the aqueous cleavage of the Cd-Se bond of Cd(OH)(H2O)2-SeH (a cluster model of CdSe) by HBr, 3 further explicit waters, etchant at 1 mol/L, its parts already together, a path on which the metal first binds the new group
functional: r²SCAN-D4/SMD//B3LYP-D4
remark: this method missed its lab check; includes the metal's uptake of water; the metal may hold too few waters
G(reactant complex) − G(separated reactants) at 25 °C: -69.9 kJ/mol
first transition-state free energy referenced to the reactants at infinite separation (cadmium–bromine bond formation, 25 °C): -61.5 kJ/mol
G_rel of the intermediate after coordination of a new non-water ligand to the metal and before bond cleavage (25 °C, reference: separated reactants): -88.9 kJ/mol
ΔG of TS2 vs. separated reactants (Cd–Se cleavage, 25 °C): -38.4 kJ/mol
ΔG(separated reactants → product complex) at 25 °C: -44.4 kJ/mol

GaN, beryllium–calcium complex (Be_{Ga}–Ca_{Ga}), charge -1, spin 1/2, about C1 symmetry, nucleus: Ga with 4 N at 1.92 to 1.96 Å, 1.96 Å from the atom with the most spin
functional: DFT-HSE06
site spin magnetisation (Voronoi-cell integration): -0.007 electrons
s-orbital spin population in the atom's PAW sphere: -0.005 electrons
atomic p spin population ρ_p (PAW sphere): -0.012 electrons
d contribution to the site's PAW-sphere spin magnetisation: 0.008 electrons

hydroxyl-covered (0001) face of alpha-Al2O3 bearing 15.3 bridged OH groups per square nanometre, Zr atom (in C9H24N3Zr; bonded to 3 N, and to 3 O of the surface) of the adsorbed product of the step O-H* + Zr(NEtMe)4 → O-Zr(NEtMe)3* + HNEtMe, adsorbed at a surface density of 0.73 × 10¹⁴ per cm²
functional: HSE06 ΔSCF on r²SCAN+rVV10 geometries
remark: not checked against measurements; the product may have lower forms; less sure for a transition metal in a compound
core-level Zr 3d5/2 binding-energy shift (relative to Zr bonded to 4 N in gaseous Zr(NEtMe)4): -0.74 eV

non-crystalline In-Ga oxide of metal composition In:Ga = 1:5, Ga atom (bonded to 4 O; to 5 O without the defect; 2.16 Å from the defect) at an O vacancy with two H 4.0 and 5.8 Å away (charge +2; as one H on metal and a hydroxyl; the missing O was bonded to 3 Ga; the metals nearest to the vacant site are Ga at 2.1 Å, Ga at 2.2 Å, Ga at 2.6 Å, Ga at 2.8 Å and Ga at 3.0 Å)
functional: HSE06 on r²SCAN geometries
remark: such values missed their lab check; a learned potential made the glass; includes a lasting rearrangement of the glass
⁷¹Ga quadrupole coupling constant (C_Q): -23.0 MHz

galena (PbS) (Fm-3m), interstitial Mg
functional: DD-RSH-CAM
remark: a further charge may be stable; a lower state may be missing; this method missed its lab check
most positive thermodynamically stable charge state: 2 e
q_min (lowest stable charge state): 0.00 e

non-crystalline In-Ga oxide of metal composition In:Ga = 1:2, O atom (of those within 4 Å) whose 1s level changes most at an O vacancy (charge 0)
functional: LAK on r²SCAN geometries
remark: such values missed their lab check; a learned potential made the glass; some sites may ionize in a larger cell; some sites include a lasting rearrangement of the glass
¹⁷O C_Q magnitude (mean of the 3 sites with 2 In and 2 Ga neighbors): 2.37 MHz
¹⁷O C_Q magnitude (mean of the 14 sites with 1 In and 2 Ga neighbors): 4.69 MHz

adsorbate-free Ru(0001), band of the symmetric Ru-Si stretch of SiH bonded to three Ru (one mode per cell) at the reacting site after the step SiH3* → SiH2* + H* (earlier: SiH4 dissociates at its bond to H), cell area 1.0 nm²
functional: rev-vdW-DF2
remark: other bonds also changed, which the equation doesn't show; the product may have lower forms
d_avg of the bonds involved in the stretching mode: 2.364 Å

the reaction Al(CH3)3* → Al(CH3)2* + CH3* on Rh(211) precovered with 5.6 Cl per nm², 1.07 nm² cell
functional: optB88-vdW//rev-vdW-DF2
remark: the same calculation in rev-vdW-DF2 missed its lab check on clean surfaces' barriers; a bond is so stretched that an adsorbate may be little more than its pieces; an adsorbed state may be short-lived; it may split as it lands; the saddle has no imaginary mode on a rigid slab; the layer rearranges into a higher form than its reference, and a lower one may exist
reaction barrier measured from the adsorbed reactant: 0.07 eV